crystal, case, functional, remark, result
elementary step SiF2N(CH3)2* → SiFN(CH3)2* + F* on the Ni-terminated (100) surface of δ-Ni2Si (axes b < a < c), -, harmonic transition-state theory on r2SCAN+rVV10//rev-vdW-DF2, the same calculation in rev-vdW-DF2 missed its lab check on barriers, "log10 of the rate constant of the forward reaction in s⁻¹ at 200 °C 0.7; log10 of the rate constant of the forward reaction in s⁻¹ at 300 °C 2.8; log10 of the rate constant of the forward reaction in s⁻¹ at 400 °C 4.2; lg(k_rev/s⁻¹) at 300 °C, site-normalised, unit coverages 8.6"
elementary step CH3NC(CH3)NCH2* → CH3NC(CH3)NCH* + H* at the Al/Rh-terminated (110) surface of RhAl, -, harmonic transition-state theory on RPBE//rev-vdW-DF2, -, "log10 of the rate constant of the forward reaction in s⁻¹ at 200 °C 6.8; log10 of the rate constant of the forward reaction in s⁻¹ at 300 °C 7.9; log10 of the rate constant of the forward reaction in s⁻¹ at 400 °C 8.8; lg(k_rev/s⁻¹) at 300 °C, site-normalised, unit coverages 7.6; log10 γ at 300 °C, γ = reaction probability per gas-surface collision -1.9"
reaction SiH2SiH2* → 2 SiH2* on Si-terminated C54-TiSi2(111), -, harmonic transition-state theory on RPBE//rev-vdW-DF2, the saddle has no imaginary mode on a rigid slab, "log10 of the rate constant of the forward reaction in s⁻¹ at 200 °C 8.8; log10 of the rate constant of the forward reaction in s⁻¹ at 300 °C 9.4; log10 of the rate constant of the forward reaction in s⁻¹ at 400 °C 9.9; lg(k_rev/s⁻¹) at 300 °C, site-normalised, unit coverages 7.6"
reaction NiCp2* → Ni(Cp)* + (Cp)* on Ni/Si-terminated NiSi(111), -, harmonic transition-state theory on RPBE//rev-vdW-DF2, the saddle has no imaginary mode on a rigid slab; the saddle is mainly another motion than the bond's breaking, "log10 of the rate constant of the forward reaction in s⁻¹ at 200 °C -3.1; log10 of the rate constant of the forward reaction in s⁻¹ at 300 °C -0.3; log10 of the rate constant of the forward reaction in s⁻¹ at 400 °C 1.7; lg(k_rev/s⁻¹) at 300 °C, site-normalised, unit coverages -17.0; log10 γ at 300 °C, γ = reaction probability per gas-surface collision -13.8"
the reaction CH3O* → HCHO* + H* on Si-terminated tetragonal WSi2(112), -, harmonic transition-state theory on optB88-vdW//rev-vdW-DF2, the same calculation in rev-vdW-DF2 missed its lab check on barriers, "log10 of the rate constant of the forward reaction in s⁻¹ at 200 °C -4.7; log10 of the rate constant of the forward reaction in s⁻¹ at 300 °C -1.7; log10 of the rate constant of the forward reaction in s⁻¹ at 400 °C 0.4; lg(k_rev/s⁻¹) at 300 °C, site-normalised, unit coverages 1.1"
surface step Al(CH3)3I* + TiI3* → Al(CH3)2I* + Ti(CH3)I3* on the aluminum-terminated (110) face of Al3Ti, -, harmonic transition-state theory on r2SCAN+rVV10//rev-vdW-DF2, "the same calculation in rev-vdW-DF2 missed its lab check on barriers; may include the slab's own magnetism; only an estimate, as no saddle converged", "log10 of the site-normalized forward rate constant in s⁻¹ at unit coverages, 200 °C 7.7; log10 of the site-normalized forward rate constant in s⁻¹ at unit coverages, 300 °C 8.6; log10 of the site-normalized forward rate constant in s⁻¹ at unit coverages, 400 °C 9.1"
the reaction O2* → 2 O* on Ru/Si-terminated CsCl-type RuSi(110), -, harmonic transition-state theory on RPBE//rev-vdW-DF2, it probably has a faster way to split; no saddle was found on the path, "log10 of the rate constant of the forward reaction in s⁻¹ at 200 °C 12.9; log10 of the rate constant of the forward reaction in s⁻¹ at 300 °C 13.0; log10 of the rate constant of the forward reaction in s⁻¹ at 400 °C 13.1; lg(k_rev/s⁻¹) at 300 °C, site-normalised, unit coverages -16.3; log10 γ at 300 °C, γ = reaction probability per gas-surface collision 0.0"
breakdown of Hf(HBr)(NH)Br2 already adsorbed on Hf/N-terminated HfN(100) into Hf(NH)Br2* and HBr*, -, harmonic transition-state theory on r2SCAN+rVV10//rev-vdW-DF2, the same calculation in rev-vdW-DF2 missed its lab check on barriers; freeing the products takes more than this barrier; a reactant or product has no intact minimum; further bonds break past the saddle, log10 of the rate constant of the forward reaction in s⁻¹ at 200 °C 10.9; log10 of the rate constant of the forward reaction in s⁻¹ at 300 °C 11.2; log10 of the rate constant of the forward reaction in s⁻¹ at 400 °C 11.4
reaction SiOC(CH3)(CHC(CH3)(O))* → acac* + Si* on Si-terminated PtSi(011) (axes b < a < c), acac: acetylacetonate, harmonic transition-state theory on r2SCAN+rVV10//rev-vdW-DF2, "the same calculation in rev-vdW-DF2 missed its lab check on barriers; the barrier may be too low, as DFT didn't follow the whole path; a much lower path may exist", "log10 of the rate constant of the forward reaction in s⁻¹ at 200 °C -1.0; log10 of the rate constant of the forward reaction in s⁻¹ at 300 °C 1.6; log10 of the rate constant of the forward reaction in s⁻¹ at 400 °C 3.4; lg(k_rev/s⁻¹) at 300 °C, site-normalised, unit coverages 2.4"
dissociation of Zn(acac)* into Zn* and acac* on Cu(111), acac: acetylacetonate, harmonic transition-state theory on RPBE//rev-vdW-DF2, -, "log10 of the rate constant of the forward reaction in s⁻¹ at 200 °C -2.0; log10 of the rate constant of the forward reaction in s⁻¹ at 300 °C 0.6; log10 of the rate constant of the forward reaction in s⁻¹ at 400 °C 2.5; lg(k_rev/s⁻¹) at 300 °C, site-normalised, unit coverages 11.9"
the reaction CH3OH* → CH3* + OH* on Mo(110), -, harmonic transition-state theory on optB88-vdW//rev-vdW-DF2, "the same calculation in rev-vdW-DF2 missed its lab check on barriers; a lower path, on which other bonds change too, may exist", "log10 of the rate constant of the forward reaction in s⁻¹ at 200 °C 3.7; log10 of the rate constant of the forward reaction in s⁻¹ at 300 °C 5.3; log10 of the rate constant of the forward reaction in s⁻¹ at 400 °C 6.5; lg(k_rev/s⁻¹) at 300 °C, site-normalised, unit coverages -11.3; log10 γ at 300 °C, γ = reaction probability per gas-surface collision -3.5"
RuO(OH)* fragmentation step giving RuO* + OH* on an Ru(10-15) slab, -, harmonic transition-state theory on rev-vdW-DF2, "this method missed its lab check on barriers; the barrier may be too low, as DFT didn't follow the whole path", "log10 of the rate constant of the forward reaction in s⁻¹ at 200 °C 9.7; log10 of the rate constant of the forward reaction in s⁻¹ at 300 °C 10.3; log10 of the rate constant of the forward reaction in s⁻¹ at 400 °C 10.6; lg(k_rev/s⁻¹) at 300 °C, site-normalised, unit coverages 6.1"